Nb3S5 in P1, mobile holes (h⁺); HSE06 + spin-orbit coupling; maximum S²σ/τ at 300 K: 4.4 ×10¹⁰ W/(m K² s); maximum S²σ/τ at 600 K: 9.2 ×10¹⁰ W/(m K² s); maximum S²σ/τ at 900 K: 16 ×10¹⁰ W/(m K² s)
Ag2ZnAlF7 in Imma, electrons; HSE06 + spin-orbit coupling; maximum S²σ/τ at 300 K: 3.1 ×10¹⁰ W/(m K² s); maximum S²σ/τ at 600 K: 8.6 ×10¹⁰ W/(m K² s); maximum S²σ/τ at 900 K: 15 ×10¹⁰ W/(m K² s)
CaMg2P2 in P-3m1, electrons; r2SCAN + spin-orbit coupling; maximum S²σ/τ at 300 K: 19 ×10¹⁰ W/(m K² s); maximum S²σ/τ at 600 K: 48 ×10¹⁰ W/(m K² s); maximum S²σ/τ at 900 K: 79 ×10¹⁰ W/(m K² s)
MoTe4Br in P-1, holes; HSE06 + spin-orbit coupling; maximum S²σ/τ at 300 K: 11 ×10¹⁰ W/(m K² s); maximum S²σ/τ at 600 K: 19 ×10¹⁰ W/(m K² s); maximum S²σ/τ at 900 K: 23 ×10¹⁰ W/(m K² s)
Ca3O4Zn in P4/mmm, n-type carriers; r2SCAN + spin-orbit coupling; maximum S²σ/τ at 300 K: 2.6 ×10¹⁰ W/(m K² s); maximum S²σ/τ at 600 K: 7.2 ×10¹⁰ W/(m K² s); maximum S²σ/τ at 900 K: 13 ×10¹⁰ W/(m K² s)
MgGaAlTe3Se in P1, holes; r2SCAN + spin-orbit coupling; maximum power factor divided by relaxation time at 300 K with a Seebeck coefficient magnitude of at least 100 μV/K: 10 ×10¹⁰ W/(m K² s)
post-aragonite CO3Sr, mobile holes (h⁺); HSE06 + spin-orbit coupling; maximum S²σ/τ at 300 K: 12 ×10¹⁰ W/(m K² s); maximum S²σ/τ at 600 K: 32 ×10¹⁰ W/(m K² s); maximum S²σ/τ at 900 K: 47 ×10¹⁰ W/(m K² s)
β-I2Zr, n-type carriers; HSE06 + spin-orbit coupling; maximum S²σ/τ at 300 K: 26 ×10¹⁰ W/(m K² s); maximum S²σ/τ at 600 K: 45 ×10¹⁰ W/(m K² s); maximum S²σ/τ at 900 K: 52 ×10¹⁰ W/(m K² s)
Lu2O5Zr in Cmcm, n-type carriers; HSE06 + spin-orbit coupling; maximum S²σ/τ at 300 K: 3.1 ×10¹⁰ W/(m K² s); maximum S²σ/τ at 600 K: 11 ×10¹⁰ W/(m K² s); maximum S²σ/τ at 900 K: 22 ×10¹⁰ W/(m K² s)
CaGa2S2Se2 in Cccm, n-type carriers; r2SCAN + spin-orbit coupling; maximum power factor divided by relaxation time at 300 K with a Seebeck coefficient magnitude of at least 100 μV/K: 5.8 ×10¹⁰ W/(m K² s)
ordered BeSe0.5S0.5 in P-4m2, n-type carriers; HSE06 + spin-orbit coupling; maximum power factor divided by relaxation time at 300 K with a Seebeck coefficient magnitude of at least 100 μV/K: 2.5 ×10¹⁰ W/(m K² s); maximum power factor divided by relaxation time at 600 K with a Seebeck coefficient magnitude of at least 100 μV/K: 11 ×10¹⁰ W/(m K² s); maximum power factor divided by relaxation time at 900 K with a Seebeck coefficient magnitude of at least 100 μV/K: 26 ×10¹⁰ W/(m K² s)
BaGe2P2 in P4_2mc, n-type carriers; r2SCAN + spin-orbit coupling (remark: The undoped crystal's own electrons and holes change the coefficient by 10 μV/K or more up to 10¹⁸ per cm³ at 900 K, and the second set's often at heavier doping and lower temperature too. Those values hang on the gap, and on giving electrons and holes the same relaxation time. r2SCAN usually makes a gap too narrow. HSE06 gives these bands a gap of 1.25 eV); maximum power factor divided by relaxation time at 300 K with a Seebeck coefficient magnitude of at least 100 μV/K: 13 ×10¹⁰ W/(m K² s)
O6PbSe2 in P2_1/c, mobile holes (h⁺); r2SCAN + spin-orbit coupling; maximum S²σ/τ at 300 K: 6.9 ×10¹⁰ W/(m K² s); maximum S²σ/τ at 600 K: 14 ×10¹⁰ W/(m K² s); maximum S²σ/τ at 900 K: 18 ×10¹⁰ W/(m K² s)
La2O3 in R-3c, electrons; HSE06 + spin-orbit coupling; maximum power factor divided by relaxation time at 300 K with a Seebeck coefficient magnitude of at least 100 μV/K: 3.1 ×10¹⁰ W/(m K² s); maximum power factor divided by relaxation time at 600 K with a Seebeck coefficient magnitude of at least 100 μV/K: 8.9 ×10¹⁰ W/(m K² s)
InS2Tl in R-3m, mobile holes (h⁺); HSE06 + spin-orbit coupling; maximum power factor divided by relaxation time at 900 K with a Seebeck coefficient magnitude of at least 100 μV/K: 27 ×10¹⁰ W/(m K² s)
BiS2 in C2/m, n-type carriers; r2SCAN + spin-orbit coupling (remark: The undoped crystal's own electrons and holes change the coefficient by 10 μV/K or more up to 10¹⁸ per cm³ at 900 K, and the second set's often at heavier doping and lower temperature too. Those values hang on the gap, and on giving electrons and holes the same relaxation time. r2SCAN usually makes a gap too narrow. HSE06 gives these bands a gap of 1.23 eV); maximum S²σ/τ at 300 K: 8.3 ×10¹⁰ W/(m K² s); maximum S²σ/τ at 600 K: 21 ×10¹⁰ W/(m K² s); maximum S²σ/τ at 900 K: 31 ×10¹⁰ W/(m K² s)